* rhombohedral Br12CoSc6Y in R-3, No. 148: r2SCAN+rVV10 atomic volume 26.7 Å³ per atom
* orthorhombic Ag16S16Sn7Te8W in Fmm2, No. 42: r2SCAN+rVV10 total magnetic moment per atom 0.00 Bohr magnetons per atom
* hexagonal MgTi35 in P-6m2, No. 187: DFT (LDA) atomic volume 16.2 Å³ per atom
* Ti4Co4Ge7 in I4/mmm: DFT-PBEsol E_f -0.60 eV per atom
* tetragonal CsF4Zn in P4/mmm, No. 123: DFT-r2SCAN total magnetic moment per atom 0.00 Bohr magnetons per atom
* Ac2CdTl in Fm-3m: DFT-r2SCAN atomic volume 34.5 Å³ per atom
* cubic BCl3Y3 in I4_132, No. 214, (310)-oriented surface: DFT-r2SCAN specific surface energy 0.70 J/m^2
* tetragonal AuInTe2 in I-42m, No. 121, (001)-oriented surface: r2SCAN+rVV10 VBM depth below vacuum 5.80 eV
* tetragonal Al5CoFe4 in P4/mmm, No. 123, (105)-oriented surface: DFT-r2SCAN electron work function 4.59 eV
* trigonal Ge2Te3 in P-31m, No. 162: r2SCAN+rVV10 mass density 5.92 g/cm^3, formation energy with respect to competing phases 19 meV per atom, cohesive energy 3.14 eV per atom, density of states at the Fermi energy 0.39 per eV per atom
* tetragonal CsCuO in I4/mmm, No. 139, (110)-oriented surface: DFT-r2SCAN specific surface energy 0.21 J/m^2
* rhombohedral CaO2V in R-3m, No. 166, neutral vanadium vacancy defect (Va_V): r2SCAN+rVV10 change in net magnetic moment per vacancy 1.27 μ_B
* SrNd2O4 in Pnma: DFT-r2SCAN hydrogenic donor ionization energy E_D 37.7 meV, effective Bohr radius of a hydrogenic donor 7.6 Å, static relative permittivity ε_r screening a point charge 24.9
* triclinic Al3Gd3O12Sc2 in P1, No. 1: DFT-HSE06 calculated VBM–CBM gap 6.20 eV
* Nb48Si15Sb in P1: DFT-r2SCAN mass density 7.56 g/cm^3, formation energy with respect to competing phases 26 meV per atom, cohesive energy 6.42 eV per atom, density of states at the Fermi energy 0.61 per eV per atom
* rhombohedral In2Se6Zn3 in R3, No. 146, (02-21)-oriented surface: r2SCAN+rVV10 (remark: may be polar) specific surface energy 0.62 J/m^2
* monoclinic Ba2Br6Cd in P2_1/c, No. 14: r2SCAN+U ΔSCF, scaled to measurement predicted lowest Ce³⁺ 4f → 5d excitation energy 3.72 eV
* rhombohedral O14SnTi3Y4 in R-3m, No. 166: DFT-r2SCAN mass density 5.31 g/cm^3, formation energy with respect to competing phases 10 meV per atom, cohesive energy 6.79 eV per atom
* monoclinic N5Na5V2 in C2/m, No. 12, (100)-oriented surface: DFT-r2SCAN specific surface energy 0.65 J/m^2
* orthorhombic AlKP2Rb2 in Ibam, No. 72: DFT-HSE06 calculated smallest direct gap 1.64 eV, calculated energy gap including spin-orbit interaction 1.64 eV
* Pd14AgSb in P4/mmm: DFT-r2SCAN bulk elastic modulus 175 GPa
* Ba2Sn3O8 in C2/m: DD-r2SCANH with spin-orbit coupling DD-r2SCANH minimum direct gap minus fundamental gap 0.54 eV
* cubic GeSi7 in P-43m, No. 215, F in an interstitial position (F_i): DFT-r2SCAN excess volume of the cell with one added F atom over the pristine cell 11.3 Å³, change in the cell's net magnetic moment due to a single fluorine interstitial 0.00 μ_B
* cubic Sn15Te16Ti in Im-3m, No. 229: r2SCAN+rVV10 shear modulus G 24 GPa, modulus of elasticity in tension 60 GPa
* rhombohedral In6MoO12 in R-3, No. 148, substitutional Mg on the In site (Mg_In): the study of a defect (r2SCAN, against HSE06's band edges) formation energy of the defect with the Fermi level at mid-gap, under growth conditions that favour it 1.21 eV
* BaLaCuS3 in Pnma: r2SCAN+rVV10 mass density 5.13 g/cm^3, formation energy with respect to competing phases -56 meV per atom, cohesive energy 5.31 eV per atom
* tetragonal Mo2O6Sc in P4_2/mnm, No. 136, (100)-oriented surface: DFT-r2SCAN specific surface energy 1.18 J/m^2
* AgS2 in Pa-3: DFT-HSE06 E_f 0.04 eV per atom
* InO in Pbca, (120) surface: DFT-r2SCAN specific surface energy 1.01 J/m^2
* CaLu2ZrN4 in Cmmm: r2SCANh E_f -1.92 eV per atom
* orthorhombic STe2Y in Cmcm, No. 63: r2SCAN+rVV10 bulk elastic modulus 51 GPa
* tetragonal BaCuO6Si2 in I4_1/acd, No. 142: DFT-r2SCAN largest atomic magnetic moment 0.67 μ_B, μ_0M_s 0.00 T, min(E_non-FM) − E_FM -6 meV per magnetic atom